crystal  symmetry  case  method  remark  mean electron mass [m_e]  measured
SnGeSi2O8  P2/m  -  DFT-PBEsol  -  0.30  -
SrPbTi2O6  Pmm2  -  DFT-PBE  doubtful  0.93  -
NaLaTi2O6  Pmm2  at 2.5 GPa  DFT-PBE  doubtful  0.57  -
trigonal S$_3$TeW$_2$  P3m1  under uniaxial strain of -1% in the [1-100] direction  rev-vdW-DF2  -  0.45  -
tetragonal CdMg$_2$O$_4$Zn  P4mm  -  DFT-r2SCAN  -  0.28  -
tetragonal O$_5$SbTa  I4mm  at 10 GPa  optB86b-vdW  -  1.11  -
Zn3SSeTe  P3m1  -  DFT-PBE  -  0.10  -
Mo2Se3Te  P3m1  +0.75% biaxial strain in the (0001) plane  PBE+D3(BJ)  -  0.55  -
monoclinic GaAlO3  C2/m  -  DFT-PBEsol  -  0.31  -
tetragonal Ba$_3$O$_9$Sn$_2$Ti  P4/mmm  -  DFT-r2SCAN  -  0.27  -
tetragonal Al$_2$AsSb  P-4m2  under uniaxial strain of -3% in the [100] direction, other dimensions fixed  DFT-PBEsol  -  0.16  -
α-N$_4$Si$_3$  P31c  -1.5% (11-20) biaxial strain  DFT-PBEsol  -  0.68  N4Si3 (amorphous): electron mass = 0.5 m_e (film, approximate value)
tetragonal CO$_4$Si  I-4  -  DFT-PBE  -  0.56  -
tetragonal CdSnTe$_4$Tl$_2$  I-42m  under uniaxial strain of +1.5% in the [110] direction  DFT-PBE  doubtful  0.18  -
tetragonal Hf$_2$KO$_6$Sb  I-42m  -  DFT-PBEsol  -  0.46  -
rhombohedral Pb$_7$S$_2$Se$_5$  R-3m  -  DFT-PBE  doubtful  0.14  -
trigonal AlGaN$_2$  P3m1  +2% (0001) biaxial strain  DFT-PBE  -  0.21  -
tetragonal MgO$_6$Sn$_5$  P4mm  +1.6% (001) biaxial strain  PBE+D3(BJ)  -  0.34  -
orthorhombic K$_2$S$_3$  Cmc2$_1$  -  DFT-PBEsol  -  0.56  -
rhombohedral AlIn$_4$P$_5$  R3m  -  optB88-vdW  -  0.06  -
monoclinic H$_{12}$N$_6$NiO$_4$  C2/m  -  rev-vdW-DF2  doubtful  4.84  -
ScInN2  Pmmn  -  DFT-PBE  -  0.27  -
tetragonal MnNa$_2$P$_2$Zn  P-4m2  -  DFT-PBE  -  0.48  -
rhombohedral AlBiO$_3$  R3m  under uniaxial strain of +1.5% in the [11-20] direction  AM05  -  0.31  -